DFT results

Crystal & Symmetry & Case & lab value & Theory & Remark & Result \\
\hline
AuCu₂Mg & I4/mmm, #139 & - & - & DFT-PBEsol & - & elastic Debye temperature 292.6 K \\
Ti$_{2}$MnFeRu$_{4}$ intermetallic & I4/mmm & - & - & DFT-PBEsol & - & lowest optical phonon at the zone centre (negative if imaginary) 127.3 cm⁻¹ \\
SrAs3 & C2/m & - & - & WC & doubtful: it includes the strain energy of another functional's geometry & formation energy -0.6 eV per atom \\
CoRhAg$_{2}$Te$_{8}$ (cobalt rhodium silver telluride) & C2/m & - & - & AM05 & - & formation energy -0.2 eV per atom \\
Ba$_{4}$Sb$_{2}$O & I4mm & - & - & LC-ωPBE & - & theoretical band gap 5.3 eV \\
V4SnB2Se & P-6m2 & - & - & PET-MAD-S 1.6 (machine-learned potential) & - & lowest optical phonon at the zone centre (negative if imaginary) 94.16 cm⁻¹ \\
ordered FeSi$_{0.25}$Ge$_{0.75}$ & Im$\bar{3}$m & - & - & DFT-HSE06 & - & volume 11 Å³ per atom \\
SrO (strontium oxide) & P6$_{3}$/mmc & - & SrO (Fm-3m): band gap = 5.8 eV & DFT (LDA) & - & theoretical band gap 2.9 eV \\
CsBe$_{4}$P$_{3}$ (cesium beryllium phosphide) & P4/mmm & - & - & DD-r²SCANH & - & theoretical band gap 1.7 eV \\
CdSiN$_{2}$ & I$\bar{4}$m2 & - & - & DFT-PBEsol & - & volume 19 Å³ per atom \\
SrRu$_{2}$O$_{6}$ (strontium ruthenium oxide) & P$\bar{3}$1m & - & - & DFT-PBEsol & - & volume 13 Å³ per atom \\
Ta$_{3}$ZrSi$_{4}$Te$_{4}$ & I4mm & +2.4% equibiaxial strain in (001), other strain components zero & - & r²SCAN+D3(BJ) & - & density of states within about 0.4 eV of the Fermi level 0.356 states/eV per atom; energy relative to the unstrained cell 16.90 meV/atom; mean in-plane stress, positive in tension 5.064 GPa \\
Li$_{2}$BrClF$_{8}$ & P$\bar{4}$ & - & - & DFT-r2SCAN & doubtful & hole mass (harmonic mean over directions) 5.617 m_e \\
RbLiSe (rubidium lithium selenide) & P4/nmm & - & - & PET-OMat-S (machine-learned potential) & - & elastic constant C44 12.00 GPa; Poisson's ratio (Hill average) 0.238; longitudinal speed of sound in a polycrystal 3.343 km/s; transverse speed of sound in a polycrystal 1.959 km/s; elastic Debye temperature 215.0 K \\
BaMg$_{2}$Cu$_{2}$ intermetallic & I4/mmm & uniaxial strain ∥ [001]: +0.75% & - & DFT-r2SCAN & - & density of states within about 0.2 eV of the Fermi level 0.538 states/eV per atom \\
NaO$_{2}$F$_{2}$ & C2/m & - & - & DFT (LDA) & - & lowest optical phonon at the zone centre (negative if imaginary) 60.77 cm⁻¹ \\